Computed values

Task: estimate the HSE06 result for a (010)-oriented surface of ZnAu8Hf2 (Immm, no. 71) (film 9.8 angstroms in thickness).
Answer: WF 4.74 eV

Q: What does LDA give for a (100)-oriented surface of RhIr2 (I4/mmm, no. 139) (film 6.7 angstroms in thickness)?
A: The WF is 4.58 eV.

Task: estimate the r2SCAN+D3(BJ) result for a sheet of ZrSnSe4 (P2/m) (1 layer) (remark: doubtful).
Answer: WF 6.15 eV

Task: estimate the optB88-vdW result for a 2D slab of Nb3Se2 (I4/mmm, no. 139) (1 ML).
Answer: WF 4.28 eV

Task: estimate the vdW-DF2 result for a (11-20)-oriented surface of Ni2PdCo3 (P-6m2, no. 187) (film 6.3 angstroms in thickness).
Answer: WF 4.98 eV

Task: estimate the TM result for a (10-10) thin film of Zr3C2N (slab thickness ca. 8 Å, Miller indices {211} in the underlying cubic lattice, B substitution at the outermost C positions).
Answer: WF 3.95 eV

Task: estimate the r2SCAN result for a (100) thin film of AgPdF4 (~11 Å thick ({110} of the parent tetragonal lattice)) (remark: doubtful).
Answer: WF 6.49 eV

Q: What does HSE06 give for a (001) thin film of Zn6Ag3Au2 (roughly 10 angstroms thick, using the ordered phase's crystallographic axes, outermost gold atoms replaced by platinum)?
A: The WF is 4.60 eV.

Task: estimate the PBEsol result for a (11-20)-oriented surface of NbHfVC3 (P3m1, no. 156) (film 9.4 angstroms in thickness).
Answer: WF 3.83 eV

Q: What does HSE06 give for a (001) thin film of BiNiSe (about 9 Å thick, with indium in place of the outermost bismuth) (remark: doubtful: this k-mesh is coarse for a metal)?
A: The WF is 4.25 eV.

Task: estimate the GAM result for a neutral Zr vacancy in a sheet of ZrVTe4 (36-atom cell).
Answer: WF 4.99 eV

Task: estimate the r2SCAN result for a (010)-oriented surface of Sn2AgAs3 (Cc, no. 9) (film 6.4 angstroms in thickness) (remark: doubtful).
Answer: WF 4.80 eV

Task: estimate the PBEsol result for a (100)-oriented surface of Ni3Pt (I4/mmm, no. 139) (film 3.6 angstroms in thickness).
Answer: WF 5.34 eV

Task: estimate the PBEsol result for the (100) surface of NiAu2In (I4/mmm) (6.1 Å film).
Answer: WF 4.84 eV

Task: estimate the r2SCAN result for the (100) surface of La3Cu2Zn7 (C2/m) (13.2 Å film).
Answer: WF 3.13 eV

Task: estimate the HSE12 result for the (110) surface of Zr5TiZn4 (P4/mmm) (6.9 Å film).
Answer: WF 4.11 eV